## single Ru adatom on Cu(111) with Mo in a quarter of its top layer
DFT-PBEsol results
remark: the adatom is metastable, as it's lower once it enters or rearranges the surface; the added element's arrangement is assumed
distance to the nearest Mo atom (at its lowest site): 2.11 Å
height above the clean surface's outermost atom (at its lowest site): 1.69 Å
Bader charge (at its lowest site): -0.13 e
magnitude of its Hirshfeld spin moment (at its lowest site): 0.02 μB

## RuO4 at the β-Si3N4(0001) surface with F and NH densities of 6.0 and 6.0 per nm², coverage 0.67 per nm², intact
RPBE-D3//r2SCAN+rVV10 results
remark: not checked against measurements; the gap nearly closes, so it's sensitive to the cell and method
adsorption energy (negative if bound): -0.41 eV

## amorphous In-Ga mixed oxide with a molar In-to-Ga ratio of 1:1, O atom (bonded to 1 In and 2 Ga; 2.92 Å from the defect) at an O vacancy (charge 0; the missing O was bonded to 3 Ga; nearest metals Ga at 1.5 Å, Ga at 1.7 Å, Ga at 2.5 Å, In at 3.0 Å and Ga at 3.3 Å)
DFT-r2SCAN results
remark: not checked against measurements; a learned potential made the glass; with the core hole its sign may differ
initial-state O 1s binding-energy shift (relative to its element's mean in the defect-free film): 0.30 eV
initial-state O 1s binding-energy shift (relative to the same atom without the defect): -0.11 eV

## non-crystalline HfO2 with 6.7 surface OH groups per square nanometer, reaction O-H* + HfCp(NMe2)3 → O-Hf(C5H5)(NMe2)2* + HNMe2 (HfCp(NMe2)3 = (cyclopentadienyl)tris(dimethylamido)hafnium) at a full inhibitor layer of butylamine (bound by BuNH2 + OH* → C4H10N* + H2O; 4.2 per nm²), less one molecule per cell,, 1.19 nm² cell, gas at 10 Pa
transition-state theory on ωB97M-V//r2SCAN+rVV10 results
remark: not checked against measurements; a surface atom is drawn up, over an unknown barrier; from a constrained structure, not a true saddle; one patch of a glass that a learned potential made; the separated products may be too high; the top may be a constrained point on the way into the layer; with estimated vibrations
log10 of the net rate per site in s⁻¹, ignoring competing reactions (150 °C): -14.8
log10 of the net rate per site in s⁻¹, ignoring competing reactions (250 °C): -13.4
log10 of the net rate per site in s⁻¹, ignoring competing reactions (350 °C): -12.4

## wurtzite AlN with Mg on 16.7% of the cation sites and Ge on 16.7% of the cation sites, stress-free, one quasi-random Al32Mg8Ge8N48 cell
r2SCAN+rVV10 results
static permittivity perpendicular to c (at fixed strain): 8.25
static permittivity along c (at fixed strain): 9.46

## non-crystalline SiO2 with 4.1 surface OH groups per square nanometer, hexafluoroacetylacetone (enol) adsorbed, 1.45 nm² cell
transition-state theory on r2SCAN+rVV10 results
remark: not checked against measurements; one patch of a glass that a learned potential made; the slab has a lower form
Arrhenius activation energy of molecular desorption (250 °C): 0.80 eV
log10 of the prefactor of molecular desorption in s⁻¹ (250 °C): 18.2
log10 of the rate constant of molecular desorption in s⁻¹ (150 °C): 8.7
log10 of the rate constant of molecular desorption in s⁻¹ (250 °C): 10.5
log10 of the rate constant of molecular desorption in s⁻¹ (350 °C): 11.8
log10 of the rate constant of molecular desorption in s⁻¹ (450 °C): 12.6

## bare bixbyite-type In2O3(111), reaction InCl3(PEt3)* + PEt3(g) → InCl3(PEt3)2* at a top In atom (originally bonded to 5 O), 1.78 nm² cell
HSE06-D3(BJ)//r2SCAN+rVV10 results
remark: not checked against measurements; a state may be metastable
reaction energy of the ligand's uptake: -1.02 eV

## bare buckled-dimer Si(100)-p(2×2) + Cl (5.1 nm⁻²), recoil ejection of SiCl from the surface, kick along the outward normal to the group SiCl as a whole, which has 3 Si-Si bonds to the surface and whose Si lies 1.94 Å below the highest atom, 1.18 nm² cell at 0 K
DFT-r2SCAN results
mean length of its Si-Si bonds to the surface (before the kick): 2.38 Å
Si-Cl bond length within the group (before the kick): 2.06 Å
total Bader charge of the group (before the kick): -0.04 e

## fcc iridium, Au(Ir)
DFT-r2SCAN results
remark: the same calculation in PBEsol missed its lab check
isotropic principal value of the elastic dipole (positive if it expands the crystal): 6.9 eV

## amorphous In-Zn oxide (In:Zn = 1:2), O atom (bonded to 1 In and 3 Zn at 1.96 to 2.15 Å), defect-free, quenched sample 1
r2SCAN with semicore states results
remark: such values missed their lab check; a learned potential made the glass
quadrupole coupling C_Q of ¹⁷O: -1.33 MHz

## gas-phase reaction InBr3(SMe2) → InBr3 + Me2S
PBE0-D3(BJ) results
remark: this method missed its lab check
bond dissociation enthalpy at 298 K: 106.6 kJ/mol
reaction entropy at 298 K and 1 bar: 154 J/(mol K)

## diamond-cubic germanium (Fd-3m, No. 227), V(Ge)–Bi(Ge), net spin 1 μB at charge -2 and 0 μB at charge -3
DFT-HSE06 results
remark: depends on the cell's size
mass-weighted displacement ΔQ between the charge states (-2/-3): 1.56 amu^½ Å
largest displacement of an atom between the charge states (-2/-3): 0.06 Å

## copper dialuminide (I4/mcm, No. 140), Mg(Al), rich limits set by the pure elements or spontaneous vacancies, ignoring other compounds
optB86b-vdW on r2SCAN geometries results
remark: not checked against measurements
solution energy (Cu-rich, Mg from bulk Mg): -0.09 eV
solution energy (Al-rich, Mg from bulk Mg): 0.15 eV

## the reaction Co(CH3N(CH2)CH2CH2N(CH3)CH3)* → Co* + CH3N(CH2)CH2CH2N(CH3)CH3* on Al/Co-terminated CoAl(110)
optB88-vdW//rev-vdW-DF2 results
remark: the same calculation in rev-vdW-DF2 missed its lab check; the program warned about an electronic state; DFT didn't follow the whole path; the saddle is mainly another motion than the bond's breaking
activation barrier from the adsorbed reactant: 1.42 eV

## reaction cyclo[C(CH2CH3)CH2CH2CH2CH2]* → cyclo[C(CH2CH3)CH2CH2CH2CH]* + H* on Ni/Si-terminated NiSi(010) (axes b < a < c)
r2SCAN+rVV10//rev-vdW-DF2 results
remark: the same calculation in rev-vdW-DF2 missed its lab check
activation barrier from the adsorbed reactant: 1.11 eV

## asymmetric 35.4° grain boundary (1 -4 1)/(-11 -4 5) (Σ27) in L12 Al3Lu
RPBE results
remark: not checked against measurements
grain boundary energy: 0.84 J/m²